Simulation summary

Formula & Space group & System & Functional & Surface energy per unit area [J/m2] \\
\hline
Mg$_{2}$RhZn(0 0 1) & Cmcm & a half-occupied layer of Zn termination above Mg$_{2}$Rh & DFT-r2SCAN & 1.2 \\
In$_{6}$IrO$_{12}$(21$\bar{3}$4) & R$\bar{3}$ & O termination above In$_{6}$IrO$_{10}$ & DFT-r2SCAN & 1.3 \\
Ti$_{6}$Mo$_{2}$Zn(4 0 $\bar{3}$) & C2/m & Ti$_{6}$Mo$_{2}$Zn termination above Ti$_{6}$Mo$_{2}$Zn & DFT-r2SCAN & 2.1 \\
Ca$_{3}$Au$_{2}$Bi$_{2}$(0 1 0) & Cmmm & a half-occupied layer of Ca termination above Bi & r2SCAN+rVV10 & 0.8 \\
CeAu4Si2 (001) & Cmmm & terminated by a half layer of CeAu2, with Au2Si2 beneath & DFT-r2SCAN & 1.3 \\
Cs2AgSbCl6 double perovskite & Fm-3m & (100) surface, ending in half a plane of Cs2Cl2 over AgSbCl4 & r2SCAN+rVV10 & 0.3 \\
Mg$_{5}$Rh$_{2}$(0001) & P6$_{3}$/mmc & a half-occupied layer of Mg termination above 3 Mg & DFT-r2SCAN & 0.9 \\
Os$_{2}$Al$_{3}$(1 0 3) & I4/mmm & Al termination above Os & DFT-r2SCAN & 2.6 \\